When the reaction Mo(PhEt)2 → Mo(PhEt)* + PhEt (Mo(PhEt)2 = bis(ethylbenzene)molybdenum) on pristine amorphous HfO2 (cell footprint 1.19 nm², gas pressure set to 10 Pa) is calculated with transition-state theory on ωB97M-V//r²SCAN+rVV10 (remark: r2SCAN+rVV10 missed its lab check on sticking probabilities; a higher saddle may lie on the way; a lower path may exist; an unconfirmed saddle; an upper limit; crowded by its periodic images; one patch of a glass that a learned potential made), the Arrhenius activation energy of the reaction from the adsorbed state (250 °C) is 1.99 eV and the log10 of the rate constant of the reaction from the adsorbed state in s⁻¹ (250 °C) is -6.5.

We ran rev-vdW-DF2//r²SCAN+rVV10 on the reaction HfCp2Me2 → Hf(C5H5)Me2* + C5H5* (HfCp2Me2 = bis(cyclopentadienyl)dimethylhafnium) at a full inhibitor layer of 3-hexyne (bound by hexyne → C6H9* + ½ H2; 3.2 per nm²) on clean (0001) facet of Ru (1.57 nm² of surface per supercell) (remark: not checked against measurements; from a constrained structure, not a true saddle) and found that its transition-state energy (relative to the separated reactants) is 3.64 eV and its activation barrier (from the adsorbed state) is 4.22 eV.